First-principles data

## Sr2AgO2Br in R-3m, (11-20) surface, 8.0 Å film
optB86b-vdW results
calculated direct band gap: 2.027 eV

## EuAuAs in P6_3/mmc
HISS results
DOS near EF (about ±0.2 eV): 0.026 states/eV per atom
spin polarisation in the vicinity of the Fermi level: 52.48 %
maximum local spin moment: 6.975 μ_B

## Ta4Al5 in I4/mmm
r2SCAN meta-GGA results
unit-cell parameter a: 8.831 Å
c-axis lattice parameter: 3.770 Å

## Mg4Bi3 in I-43d, neutral Bi antisite on the Mg site, 28-atom cell, Bi-rich
r2SCAN meta-GGA results
energy of formation: 0.48 eV

## Sr2OTe in P4/nmm
EV93 results
calculated maximum gap around the Fermi energy: 2.318 eV
calculated energy gap between occupied and unoccupied states: 2.318 eV

## BiInO3 (bismuth indate) in Pna2_1, (010) surface plane, 11.3 Å film
r2SCAN+D3(BJ) results
calculated energy gap: 2.95 eV

## InTaO4 (indium tantalate) in Cmmm, (100) surface plane, 13.5 Å film
HSE06 hybrid DFT results
E_surf: 2.08 J/m^2

## Co6Ga5Ge in Cmmm, neutral Ga monovacancy (site 1 of 3), 36-atom cell
r2SCAN meta-GGA results
remark: doubtful
average outward relaxation of the first-neighbor shell around the defect: 0.017 Å
maximum atomic displacement in the host lattice: 0.113 Å

## CaRhAl11 in P-1, neutral Al monovacancy (next to 12 Al, 1 Ca and 1 Rh), 26-atom cell
r2SCAN meta-GGA results
average outward relaxation of the first-neighbor shell around the defect: -0.021 Å
maximum atomic displacement in the host lattice: 0.173 Å

## Hg2Zn4SeTe5 in P3m1, neutral Te monovacancy (site 3 of 5), 36-atom cell, from the pure elements
r2SCAN+D3(BJ) results
remark: doubtful: the cell, or its vacuum, may be too small for this result
energy of formation: 2.02 eV

## LiErS2 in R-3m, (11-20) surface, 3.9 Å film
DFT (PBEsol) results
EA: 5.09 eV

## SrH2PbO2Br2 in Cm, (010) surface, 8.1 Å film
r2SCAN meta-GGA results
VBM depth below vacuum: 5.89 eV